Calculated properties

- WNb(010) slab [Cmme], 4.6 Å slab: GGA-PBEsol (remark: doubtful: it includes the strain energy of another functional's geometry) surface energy 2.95 J/m2
- PdPtSe2S2(001) slab [P21/c], 8.4 Å slab: GGA-PBE (remark: doubtful: it includes the strain energy of another functional's geometry) surface energy 0.58 J/m2
- Al5Ga(100) slab [C2/m], 12.1 Å slab: r²SCAN (remark: doubtful: it includes the strain energy of another functional's geometry) surface energy 1.03 J/m2
- CdLa2Si(010) slab [Amm2], 6.8 Å slab: GGA-PBE surface energy 0.94 J/m2
- MoFe2B4 [Immm], (001) surface, 18.8 Å film: GGA-PBEsol surface energy 2.74 J/m2
- alpha-BiLi(110) slab, 11.8 Å slab: rSCAN (remark: doubtful: it includes the strain energy of another functional's geometry) surface energy 0.30 J/m2
- HfNi2Si2 [I4/mmm], (100) surface, 3.7 Å film: GGA-PBE (remark: doubtful: it includes the strain energy of another functional's geometry) surface energy 2.04 J/m2
- fcc indium metal(001) slab, 14.4 Å slab: r²SCAN (remark: doubtful: it includes the strain energy of another functional's geometry) surface energy 0.36 J/m2 [measured: In (I4/mmm): mean surface energy = 0.63 J/m² (generally measured just below the melting point)]